With PBE+D3(BJ), we obtain for Sn4SSe5Te2 in P3m1 (+1% isotropic strain within the (0001) plane) (remark: doubtful) an energy relative to the unstrained cell of 1.281 meV/atom. With PBE+D3(BJ), we obtain for NbSSe in P3m1 a density of 5.655 g/cm³, a mean distance to the nearest neighbour of 2.519 Å, a lattice constant a of 3.368 Å, a lattice constant c of 24.38 Å and a mean distance from the Nb site to its 6 nearest neighbours of 2.532 Å. Calculations on the magnesium carbide MgC6 in P6/mmm (in the unit cell of InC6) with optB88-vdW yield a density of states within about 0.2 eV of the Fermi level of 0.102 states/eV per atom. Calculations on Pb6SSe3Te2 in Pm (-3% uniaxial strain along [001]) with PBEsol (remark: doubtful: the gap is so narrow that the bands may be crossed or inverted) yield a calculated smallest direct gap of 0.139 eV. Calculations on the nickel mercury carbide Ni3HgC in Pm-3m with MACE-MPA-0 (machine-learned potential) yield a volume of 11.5 Å³ per atom. With r2SCAN, we obtain for the gallium scandium oxide GaSc3O6 in R3 (+2% isotropic strain within the (0001) plane) a lattice constant a of 5.368 Å, a lattice constant c of 13.82 Å, a density of 4.343 g/cm³, a mean distance to the nearest neighbour of 2.038 Å, a shortest distance from Ga to its first shell of neighbours of 1.981 Å and a longest distance from Ga to its first shell of neighbours of 2.114 Å. With PBEsol, we obtain for CSi7 in P3m1 (at 6 gigapascals) a lattice constant a of 3.556 Å, a lattice constant c of 12.06 Å, a density of 2.624 g/cm³, a mean distance to the nearest neighbour of 2.144 Å, a shortest distance from Si to its first shell of neighbours of 1.899 Å and a longest distance from Si to its first shell of neighbours of 2.315 Å. With PBE, we obtain for NiCuIn3 in P3m1 a resistivity times mean free path, ρλ (along c) of 20.23 10⁻¹⁶ Ω m². Calculations on the niobium titanium molybdenum silicide NbTiMo2Si8 in Pm with PBEsol yield a density of states within about 0.4 eV of the Fermi level of 0.485 states/eV per atom. With PET-OMat-S (machine-learned potential), we obtain for InGaSb2 in P3m1 (+2% uniaxial strain along [11-20]) a volume of 33.7 Å³ per atom. Calculations on the niobium aluminum boride NbAlB4 in Pmmm with RPBE yield a density of states within about 0.2 eV of the Fermi level of 0.217 states/eV per atom. Calculations on BaSb2O6 in P-31m (+2.4% isotropic strain within the (0001) plane) with r2SCAN yield a lowest optical phonon at the zone centre (negative if imaginary) of 90.44 cm⁻¹. With PET-OMat-S (machine-learned potential), we obtain for the platinum palladium titanium germanide PtPdTi2Ge4 in Pm a shear modulus (Hill average) of 34.84 GPa, a Young's modulus (Hill average) of 95.01 GPa, a Poisson's ratio (Hill average) of 0.363, a longitudinal speed of sound in a polycrystal of 4.396 km/s, a transverse speed of sound in a polycrystal of 2.036 km/s and an elastic Debye temperature of 265.6 K. Calculations on an isolated sheet of Ti3S5Se with optB88-vdW (remark: doubtful) yield a work function of 5.76 eV. With PBE, we obtain for RbCuMnS2 in I-4m2 (-3% biaxial strain in the (001) plane) a net moment of 1.00 μB per atom. With r2SCAN0, we obtain for La3Sb5O12 in I-43m a calculated smallest direct gap of 5.204 eV.